Calculations on K2NaAlN2 in No. 72 with HSE06 yield a calculated E_gap of 2.21 eV.